Crystal, Space group, Method, Density [g/cm³], Energy above competing phases [meV/atom]
HgMnGe2Te2O12, P-3, r²SCAN+U, 6.60, 0